* KMnSe$_2$ in I$\bar{4}$m2, No. 119: LDA net spin moment 1.00 μB per atom
* cubic cadmium monosulfide in F$\bar{4}$3m, No. 216, +0.8% strain applied along the [111] axis: DD-r2SCANH calculated min. direct gap 2.594 eV [lab value: unstrained CdS (sphalerite, F-43m): band gap 2.42 eV (298 K)]
* RbBaP in F$\bar{4}$3m, No. 216: PBEsol B$_0$ 25 GPa
* Au$_4$In$_7$Pd in P$\bar{4}$3m, No. 215: HSE06 (remark: without LO-TO splitting) ω$_{max}$(Γ) 156 cm^-1
* Cd$_2$GeSiN$_4$ in I$\bar{4}$, No. 82, constrained to the Zn$_2$GeSiN$_4$ lattice: HSE06 calculated min. direct gap 3.687 eV
* RbAlSi in P$\bar{6}$m2, No. 187: WC softest optical mode frequency at q = 0 (negative if unstable) 79.97 cm^-1
* Y3RhZn2 in P4/mmm: HSE06 softest optical mode frequency at q = 0 (negative if unstable) 64.44 cm^-1
* V2B3 in Cmcm, -2% biaxial strain in the (001) plane: PBEsol calculated E$_g$ 0.00 eV
* KAgZn$_3$S$_2$O$_2$ in Cm, No. 8: r2SCAN formation energy from the elements -1.02 eV per atom
* W$_2$MoRu in Fm$\bar{3}$m, No. 225: vdW-DF-C09 formation energy from the elements 0.17 eV per atom
* TaRuCu2 in I4/mmm: PBEsol+SOC average DOS within approximately ±0.2 eV of the Fermi level 0.407 states/eV per atom, mean Fermi speed 4.265 10⁵ m/s
* Hf$_3$ScTi$_4$Sb$_4$ in I4mm, No. 107: PBEsol elastic constant C$_{33}$ 207.7 GPa, elastic constant C$_{44}$ 60.33 GPa, Hill-averaged Poisson ratio 0.304, polycrystalline longitudinal sound velocity 4.746 km/s, transverse wave speed c$_T$ in a polycrystalline solid 2.518 km/s, Debye temperature derived from elastic moduli 310.4 K
* elemental phosphorus in P2/m, No. 10, -0.5% strain applied along the [010] axis: r2SCAN+D3(BJ) softest optical mode frequency at q = 0 (negative if unstable) 160.2 cm^-1
* GaAl$_2$Sb$_3$ in C222$_1$, No. 20: evGW0@r2SCAN calculated min. direct gap 1.521 eV
* CuAgZn$_2$ in Fm$\bar{3}$m, No. 225: N12 B$_0$ 107 GPa
* PtMg$_2$ in Fm$\bar{3}$m, No. 225: PBEsol (remark: doubtful) average DOS within approximately ±0.4 eV of the Fermi level 0.319 states/eV per atom
* MnCo$_4$InGa$_2$ in Pmmm, No. 47: PBEsol mean atomic volume 12.2 Å3/atom
* Ga$_5$P$_3$Sb$_2$ in I$\bar{4}$m2, No. 119: PBEsol formation energy from the elements -0.23 eV per atom
* Pb$_2$CdSn$_2$S$_5$ in R$\bar{3}$m, No. 166, biaxially strained by -0.75% in the (0001) plane: r2SCANh calculated E$_g$ 0.63 eV
* Mo2O3 in R-3c, +1% uniaxial strain along [11-20]: PET-MAD-S 1.6 (machine-learned potential) softest optical mode frequency at q = 0 (negative if unstable) 198.2 cm^-1
* CsCl-type TiCo, biaxially strained by +1% in the (110) plane: r2SCAN average DOS within approximately ±0.2 eV of the Fermi level 0.594 states/eV per atom, mean Fermi speed 4.153 10⁵ m/s, spin polarization around the Fermi energy 65.61 %, largest local spin magnetic moment μ$_{spin}$ 1.402 μB, strain energy E$_s$ 2.554 meV per atom, average in-plane stress (σ$_{xx}$ + σ$_{yy}$)/2 (tensile > 0) 2.972 GPa
* Hf$_2$Ge in I4/mcm, No. 140: r2SCAN average DOS within approximately ±0.2 eV of the Fermi level 0.325 states/eV per atom
* KVCl$_6$ in R$\bar{3}$, No. 148, constrained to the RbVCl$_6$ lattice: PBEsol (remark: doubtful) average high-frequency dielectric constant 5.725, directionally averaged long-wavelength refractive index 2.393
* Hf$_3$TiC$_4$ in Pmmm, No. 47: r2SCAN electron-phonon coupling strength λ 0.222, 300 K electron mean free path 18.95 nm